First-principles data

lanthanum iron nitride (La2FeN2) [I4/mmm, tetragonal] / r²SCAN / nearest-neighbour Fe–N distance 1.87 Å / nearest-neighbour La–N distance 2.47 Å
NiNb2Te2Se4 [C2/m, monoclinic] / r2SCAN+rVV10 / nearest-neighbour Ni–Se distance 2.30 Å / nearest-neighbour Ni–Te distance 2.51 Å / nearest-neighbour Nb–Se distance 2.61 Å
BaPt [Cmcm] / r²SCAN / dNN(Pt–Pt) 2.86 Å / nearest-neighbour Ba–Pt distance 3.29 Å
Cs10AlO5 [Pnnm] / r2SCAN+rVV10 / nearest-neighbour Al–O distance 1.79 Å / nearest-neighbour Cs–O distance 2.65 Å
C10H9Cl2HgN3 [P-1] / r2SCAN+rVV10 / nearest-neighbour N–H distance 1.02 Å / nearest-neighbour C–H distance 1.08 Å / nearest-neighbour C–N distance 1.34 Å / nearest-neighbour Hg–N distance 2.33 Å / nearest-neighbour H–Cl distance 2.35 Å / nearest-neighbour Hg–Cl distance 2.45 Å
Ba4SeS3 [P2/m, monoclinic] / r2SCAN+rVV10 / nearest-neighbour Ba–S distance 3.16 Å / nearest-neighbour Ba–Se distance 3.24 Å
C16H12FIO2S [P-1] / r2SCAN+rVV10 / nearest-neighbour C–H distance 1.08 Å / nearest-neighbour C–F distance 1.35 Å / nearest-neighbour C–O distance 1.36 Å / dNN(C–C) 1.37 Å / nearest-neighbour O–S distance 1.49 Å / nearest-neighbour C–I distance 2.11 Å
NbNiRuZn intermetallic [I-4m2, tetragonal] / r²SCAN / nearest-neighbour Nb–Ni distance 2.64 Å / nearest-neighbour Nb–Ru distance 2.64 Å / nearest-neighbour Ni–Zn distance 2.64 Å
strontium zinc indium germanide (Sr2Zn4In3Ge) [P-4m2, tetragonal] / r²SCAN / nearest-neighbour Zn–In distance 2.65 Å / nearest-neighbour Zn–Ge distance 2.71 Å / nearest-neighbour Sr–Zn distance 3.45 Å
Ba6Ir2Au intermetallic [P-31m, trigonal] / r²SCAN / nearest-neighbour Ba–Ir distance 3.05 Å / nearest-neighbour Ba–Au distance 3.41 Å
lead platinum fluoride (Pb2PtF8) [C2/m, monoclinic] / r²SCAN / nearest-neighbour Pt–F distance 1.94 Å / nearest-neighbour Pb–F distance 2.35 Å
cesium silver manganese chloride (Cs2AgMnCl5) [Cmc21, orthorhombic] / r2SCAN+U+rVV10 / nearest-neighbour Mn–Cl distance 2.43 Å / nearest-neighbour Ag–Cl distance 2.51 Å / nearest-neighbour Cs–Cl distance 3.32 Å